DFT results

* TiNb in I4/mmm, neutral Nb vacancy (site 2 of 2), 32-atom cell, Ti-rich: DFT (r2SCAN) E_form 2.29 eV
* W2IrCo in P4/mmm, neutral Ir-on-W antisite (Ir_{W}), 32-atom supercell, referenced to the pure elements: r2SCAN+rVV10 E_form -0.09 eV
* Ti10PtSb5 in I422, neutral Ti vacancy (V_{Ti}) (6-fold site), 32-atom supercell, referenced to the pure elements: hybrid DFT (HSE06) (remark: doubtful: it includes the strain energy of another functional's geometry) E_form 1.94 eV
* CoAuIn3 in P3m1, neutral Co-on-In antisite (8-fold site), 30-atom cell, from the pure elements: DFT (r2SCAN) (remark: doubtful: the cells may be in different spin or electronic states, so their differences needn't come from the stated change) E_form 1.23 eV
* V15Ru in Pm-3m, neutral vanadium vacancy (Vac_{V}) (site 3 of 4), Ru-rich limit, 32-atom supercell: vdW-DF2 (remark: doubtful: it includes the strain energy of another functional's geometry) E_form 1.85 eV
* HgSe in Pnma, neutral Hg interstitial, 32-atom cell, Hg-rich: PBEsol+D3 (remark: doubtful: it includes the strain energy of another functional's geometry) E_form 1.04 eV
* CaTlSbCl6 in P312, neutral native Sb interstitial (Sb_{i}), 27-atom supercell, referenced to the pure elements: MACE-MPA-0 (machine-learned potential) (remark: doubtful) E_form 1.54 eV
* In5AlAs6 in Pm, neutral In vacancy (site 4 of 5), 24-atom cell, from the pure elements: hybrid DFT (HSE06) (remark: doubtful: it includes the strain energy of another functional's geometry) E_form 4.35 eV
* TaMoS3Se in P-3m1, neutral Mo vacancy, 36-atom cell, from the pure elements: rVV10 E_form 5.14 eV
* Mo3VS6Se2 in P3m1, neutral vanadium-on-S antisite (site 6 of 6), 36-atom supercell, referenced to the pure elements: HSE06+D3(BJ) (remark: doubtful: it includes the strain energy of another functional's geometry) E_form 3.46 eV
* La8Ir3PdAu4 in R-3m, neutral Ir vacancy (V_{Ir}), 32-atom supercell, referenced to the pure elements: vdW-DF-C09 (remark: doubtful: it includes the strain energy of another functional's geometry) E_form 1.71 eV
* InGa3AsSb3 in Pmm2, neutral As-on-Sb antisite (As_{Sb}) (site 3 of 3), 32-atom supercell, referenced to the pure elements: rev-vdW-DF2 (remark: doubtful: it includes the strain energy of another functional's geometry) E_form -0.32 eV
* Fe2AlGe in P4/mmm, neutral Al-on-Ge antisite, 32-atom cell, from the pure elements: MS-B86bl (remark: doubtful: it includes the strain energy of another functional's geometry) E_form -0.43 eV
* Cu3TaS3Te in R3m, neutral interstitial O atom (O_{i}), 32-atom supercell, referenced to the pure elements: DFT-PBEsol E_form -0.77 eV
* BaZnAl3 in I4mm, neutral native Al interstitial (Al_{i}), 45-atom supercell, referenced to the pure elements: DFT (r2SCAN) E_form 1.42 eV
* Cr2TiZr2N5 in R3m, neutral Zr vacancy (V_{Zr}) (site 1 of 2), 40-atom supercell, referenced to the pure elements: MACE-MPA-0 (machine-learned potential) (remark: not the ground state) E_form 2.68 eV
* Y2IrNi3 in R-3m, neutral Ir vacancy (V_{Ir}), 24-atom supercell, referenced to the pure elements: LAK (remark: doubtful: it includes the strain energy of another functional's geometry) E_form 3.15 eV
* Sc8As3PTe3 in R-3m, neutral As-on-Te antisite (As_{Te}), 30-atom supercell, referenced to the pure elements: SevenNet-0 (machine-learned potential) E_form -0.10 eV
* YAlSi in P31m, neutral Y vacancy (V_{Y}), 54-atom supercell, referenced to the pure elements: r2SCAN+rVV10 E_form 3.03 eV
* UPtAl in P-62m, neutral Pt vacancy (next to 3 Al and 6 U), 27-atom cell, from the pure elements: hybrid DFT (HSE06) (remark: doubtful: it includes the strain energy of another functional's geometry) E_form 7.74 eV
* Na3Sr2CaSb2Bi in Amm2, neutral Sr-on-Ca antisite, 36-atom cell, from the pure elements: r2SCAN+rVV10 (remark: doubtful: it includes the strain energy of another functional's geometry) E_form -0.25 eV
* SiGe in R3, neutral Ge-on-Si antisite (Ge_{Si}) (next to 4 Ge), Ge-rich limit, 32-atom supercell: hybrid DFT (HSE06) (remark: doubtful: it includes the strain energy of another functional's geometry) E_form 0.37 eV
* Zr2TiS6 in P-3m1, neutral S vacancy (site 1 of 3), 36-atom cell, from the pure elements: SevenNet-0+D3(BJ) (machine-learned potential) E_form 2.05 eV
* Ag3Cu4 in R3, neutral Cu vacancy (V_{Cu}) (site 2 of 2), Ag-rich limit, 28-atom supercell: MACE-MPA-0 (machine-learned potential) E_form 0.86 eV